We ran DFT-r2SCAN on rhombohedral Ni2PdSn4 [R-3m, No. 166] and found that its ⟨q_Bader⟩(Ni) is -0.48 e, its ⟨q_Bader⟩(Pd) is -0.66 e and its ⟨q_Bader⟩(Sn) is 0.40 e.

We ran DFT-r2SCAN on orthorhombic Hf3C2 [Fddd, No. 70] and found that its imaginary dielectric function ε_2 (interband only) at 0.5 eV is 51, its imaginary dielectric function ε_2 (interband only) at 0.75 eV is 29, its imaginary dielectric function ε_2 (interband only) at 1 eV is 19, its imaginary dielectric function ε_2 (interband only) at 1.25 eV is 19, its imaginary dielectric function ε_2 (interband only) at 1.5 eV is 18 and its imaginary dielectric function ε_2 (interband only) at 2 eV is 15.

We ran r²SCAN+rVV10 on orthorhombic CsRbPtS2 [Imm2, No. 44] and found that its ⟨q_Bader⟩(Cs) is 0.76 e, its ⟨q_Bader⟩(Rb) is 0.80 e, its ⟨q_Bader⟩(Pt) is 0.07 e and its ⟨q_Bader⟩(S) is -0.81 e.

When monoclinic Zr2W3Si4 [P21/c, No. 14] is calculated with DFT-r2SCAN, the B_0 is 212 GPa.

We ran DFT-r2SCAN on monoclinic C10H12N8S2Zn [C2/c, No. 15] and found that its r²SCAN bandgap excluding SOC is 4.25 eV.

We ran DFT-r2SCAN on hexagonal LaMgAg [P-6m2, No. 187] and found that its density of states at the Fermi level is 0.60 per eV per atom.

When tetragonal CaPt2InGe [P4/nmm, No. 129] is calculated with DFT-r2SCAN, the B_0 is 106 GPa.

When LiTlCdSe3 [Cm] is calculated with r²SCAN+rVV10, the volume per atom is 27.2 Å³ per atom.